{"formula": "Na₂Pb₃Cl₈", "sg": "C2/m, #12", "xc": "r2SCAN shifted to the HSE06 gap with spin–orbit coupling", "refractive index at long wavelengths": 1.93, "electronic permittivity": 3.73, "refractive index at 589 nm": 2.00, "birefringence at long wavelengths": 0.018, "birefringence at 589 nm": 0.021, "Abbe number": 18}
{"formula": "TiGe₂O₆", "sg": "C2/c, #15", "xc": "r2SCAN shifted to the HSE06 gap", "refractive index at long wavelengths": 1.86, "electronic permittivity": 3.47, "refractive index at 589 nm": 1.90, "birefringence at long wavelengths": 0.106, "birefringence at 589 nm": 0.119, "Abbe number": 32}